Computed values

According to PBEsol, Cs4BeBi2 in R-3m has a V/N of 50 Å3/atom.